Calculated properties

With MACE-MPA-0 (machine-learned potential), we obtain for TiNi₅Cu₁₀ (Cmmm, No. 65) (remark: without LO-TO splitting) a highest phonon wavenumber at q = 0 (without LO–TO splitting) of 260 1/cm.
With r2SCAN, we obtain for CsInBiH (P3m1, No. 156) (biaxial ε∥ = -1%, (0001) plane) a median optical transition energy of 2.674 eV, an elastic strain energy of 1.322 meV atom⁻¹ and a mean in-plane stress σ∥ (positive = tensile) of -0.572 GPa.
Calculations on TaNbN₂ (Pmma, No. 51) with PBEsol yield a mean atomic volume of 10.4 Å^3/atom.
Calculations on La₂AsTe (P6₃/mmc, No. 194) with PBEsol yield a crystallographic density Dx of 6.461 g/cm^3, an average nearest-neighbor distance ⟨dNN⟩ of 3.076 Å, a cell length a of 4.345 Å, a unit-cell parameter c of 15.10 Å and an average of the 6 shortest interatomic distances from the La site of 3.145 Å.
Calculations on SbOI₃ (C2/m, No. 12) with r²SCAN+D3(BJ) yield a DOS within ~0.2 eV of EF of 0.425 states/eV per atom.
With HSE06, we obtain for AgAu7CuSn2 (Cm) (-2.25% uniaxial strain along [100]) a DOS within ~0.4 eV of EF of 0.268 states/eV per atom, an elastic strain energy of 0.789 meV atom⁻¹ and a uniaxial stress (tension positive) of -0.700 GPa.
With BEEF-vdW, we obtain for PbHg₅S₄Se₂ (P3m1, No. 156) a formation energy from the elements of -0.10 eV atom⁻¹.
With SevenNet-l3i5 (machine-learned potential), we obtain for Tl₂LiAlH₆ (Fm3̄m, No. 225) a K0 of 24 GPa.